Simulation summary

| Crystal | Symmetry | Case | lab value | Method | Remark | Result |
|---|---|---|---|---|---|---|
| triclinic C$_{14}$H$_{12}$N$_2$O$_4$ | P$\bar{1}$ | biaxially strained by +1.6% in the (001) plane | - | HSE06+D3 | doubtful: the cell may not be fully relaxed | electron effective mass m* 2.42 m0 |
| Mn5FeC2 | Pmn21 | at 4 GPa | - | r²SCAN | - | density of states within about 0.4 eV of the Fermi energy 1.101 states/eV per atom |
| rhombohedral Ni2 Se3 | R$\bar{3}$m | - | - | rVV10 | - | mean atomic volume 18.0 Å^3/atom |
| orthorhombic N1 W1 | Pnma | - | N1 W1 (phase not stated): Young's modulus = 390 GPa (single crystal) | r²SCAN | - | density of states within about 0.2 eV of the Fermi energy 0.366 states/eV per atom; Voigt–Reuss–Hill shear modulus 222.5 GPa; E$_{Hill}$ 556.6 GPa; ν$_H$ 0.251; polycrystalline longitudinal sound velocity 6.435 km/s; polycrystalline transverse sound velocity 3.711 km/s |